First-principles data

compound & symmetry & system & functional & mean Bader charge per atom for 2 O atoms lying 3.7 Å from the defect center [e] & atoms-in-molecules (AIM) charge of one oxygen atom 3.9 Å from the defect's center [e] & atoms-in-molecules (AIM) charge of one oxygen atom 4.1 Å from the defect's center [e] & atoms-in-molecules (AIM) charge of one oxygen atom 5.2 Å from the defect's center [e] \\
\hline
monoclinic hafnium oxide & P2$_{1}$/c & S–S complex (S$_\text{O}$–S$_\text{O}$), +2 charge state, on the oxygen site with 3 hafnium neighbors between 2.04 and 2.14 Å & r2SCAN & -1.31 & -1.30 & -1.28 & -1.32 \\